formula  system  functional  remark  calculated VBM–CBM gap (counting any defect levels) [eV]
layered hexagonal AlN, held flat, with Hf substituted on 6.25% of cation sites and 2.08% of cation sites left vacant for charge compensation  film constrained in plane to the (0001) net of the wurtzite phase, equibiaxial strain -2%, alloy modeled by one Al44Hf3N48 SQS  HSE06 on r2SCAN+rVV10 geometries  this method missed its lab check  3.95